Computed values

When ordered Ba0.5Ca0.5Y2 [No. 123] is calculated with SCAN+rVV10, the formation energy is 0.15 eV per atom.